Calculated properties

compound & space group & case & theory & remark & result \\
\hline
ordered ScSi$_{1.5}$Ge$_{0.5}$ & Pm, No. 6 & - & rev-vdW-DF2 & - & density of states within about 0.2 eV of the Fermi energy 0.385 states/eV per atom \\
Au$_5$Co & P4/mmm, No. 123 & -0.75% biaxial strain in the (001) plane & rev-vdW-DF2+SOC & - & density of states within about 0.2 eV of the Fermi energy 0.710 states/eV per atom; largest atomic spin magnetic moment 1.725 μ_B; largest orbital moment magnitude on any atom 0.063 μ_B \\
Zn$_3$CuPt$_4$ & I4/mmm, No. 139 & -1.5% biaxial strain in the (110) plane & SOGGA & - & density of states within about 0.2 eV of the Fermi energy 0.273 states/eV per atom \\
CuO2F & C2221 & - & HLE17 & - & density of states within about 0.2 eV of the Fermi energy 0.165 states/eV per atom \\
MgHfYAg & P4mm & on the lattice of MgHfZrAg & r2SCAN & - & density of states within about 0.2 eV of the Fermi energy 1.050 states/eV per atom; mean Fermi speed 2.841 10⁵ m/s \\
rock-salt CdO & - & +1.6% biaxial strain in the (001) plane & r2SCAN+D4 & - & density of states within about 0.2 eV of the Fermi energy 0.057 states/eV per atom \\
Pt$_3$Ti$_5$ & P$\bar{4}$m2, No. 115 & - & PBEsol & - & density of states within about 0.2 eV of the Fermi energy 0.749 states/eV per atom \\
Ga$_2$Sn$_5$ZrO$_2$ & Amm2, No. 38 & - & LDA & doubtful & density of states within about 0.2 eV of the Fermi energy 0.341 states/eV per atom \\
InPtTi$_6$ & Pm$\bar{3}$, No. 200 & at 1.5 GPa & rev-vdW-DF2 & - & density of states within about 0.2 eV of the Fermi energy 1.224 states/eV per atom \\
Ta4Pd & I4/m & at 7.5 GPa & BEEF-vdW & - & density of states within about 0.2 eV of the Fermi energy 0.899 states/eV per atom \\
In$_2$AgMnTe$_4$ & I$\bar{4}$2m, No. 121 & +3% biaxial strain in the (001) plane, other dimensions held & LDA & - & density of states within about 0.2 eV of the Fermi energy 0.385 states/eV per atom; spin polarisation in the vicinity of the Fermi level -60.28 %; largest atomic spin magnetic moment 4.420 μ_B \\
AlCuCo & I4mm, No. 107 & +0.75% uniaxial strain along [100] & PBEsol & - & density of states within about 0.2 eV of the Fermi energy 0.506 states/eV per atom; mean Fermi speed 3.709 10⁵ m/s \\
Ag$_2$CaSi$_2$ & I4/mmm, No. 139 & -1.2% biaxial strain in the (100) plane & HSE06 & - & density of states within about 0.2 eV of the Fermi energy 0.240 states/eV per atom; total energy per atom referenced to zero strain 3.112 meV atom⁻¹; average in-plane stress (σ$_{xx}$ + σ$_{yy}$)/2 (tensile > 0) -2.228 GPa \\
K2CrCl2Br2 & I4/mmm & - & vdW-DF-cx & - & density of states within about 0.2 eV of the Fermi energy 0.143 states/eV per atom; spin polarisation in the vicinity of the Fermi level 100 %; largest atomic spin magnetic moment 3.830 μ_B \\
Pd$_2$Nb & Immm, No. 71 & -1.2% biaxial strain in the (001) plane & r2SCAN & - & density of states within about 0.2 eV of the Fermi energy 0.583 states/eV per atom; mean Fermi speed 5.834 10⁵ m/s; total energy per atom referenced to zero strain 5.365 meV atom⁻¹; average in-plane stress (σ$_{xx}$ + σ$_{yy}$)/2 (tensile > 0) -4.659 GPa \\
NiCo$_2$Ti$_3$Si$_3$ & Cm, No. 8 & -0.75% biaxial strain in the (001) plane & optPBE-vdW & - & density of states within about 0.2 eV of the Fermi energy 0.552 states/eV per atom \\